Simulation summary

r2SCAN+rVV10 gives isolated Ag_ad on Cu(111) (biaxial tension, ε = 3%) a nearest-neighbor Cu distance at the saddle point of the minimum-barrier hop of 2.48 Å, a transition-state height above the clean surface's topmost atom, for the lowest-barrier hop of 2.01 Å, a net Bader charge at the saddle point of the lowest-energy hopping path of -0.01 e and a magnitude of the adatom's Hirshfeld spin moment at the transition state of the lowest-barrier hop of 0.00 μB.